Computed values

With DFT (PBEsol), we obtain for RuFeCoSi (space group F-43m) an average vF of 3.097 10⁵ m/s, a shear modulus (VRH average) of 101.0 GPa, a Hill-averaged Young's modulus of 266.7 GPa, an elastic modulus C11 of 344.6 GPa, an elastic modulus C12 of 198.0 GPa and an elastic modulus C44 of 125.3 GPa.